Simulation summary

1. CaZn2(PO4)2 (P-1), interstitial Ag: r2SCAN binding energy of one added Ag atom -2.65 eV, volume that one added Ag atom takes up 7.3 Å³, change of the cell's net moment with one Ag atom added 0.00 μB
2. magnesium cadmium telluride (MgCd3Te4) (P-43m), Ag_{i} defect: r2SCAN+rVV10 binding energy of one added Ag atom -1.97 eV, volume that one added Ag atom takes up 22.7 Å³
3. Mg3MoO6 (R3), interstitial Ag: r2SCAN (remark: with one Mg atom pushed out of its site) binding energy of one added Ag atom -3.46 eV, volume that one added Ag atom takes up 17.7 Å³
4. Zn2TeSe (P-4m2), Ag_{i} defect: r2SCAN+rVV10 (remark: may include the filling of a band) binding energy of one added Ag atom -2.43 eV
5. PbZrO3 (Pbam), interstitial Ag: r2SCAN (remark: may include the filling of a band, with the framework broken) binding energy of one added Ag atom -3.84 eV
6. Cd2ZnSe2S (Cmc2_1), Ag_{i} defect: r2SCAN+rVV10 (remark: may include the filling of a band) binding energy of one added Ag atom -2.12 eV
7. BaB4S7 (Pmn2_1), Ag_{i} defect: r2SCAN+rVV10 (remark: may include the filling of a band) binding energy of one added Ag atom -4.17 eV
8. Hf7SiO16 (P1), Ag_{i} defect: r2SCAN (remark: with the framework broken) binding energy of one added Ag atom -5.04 eV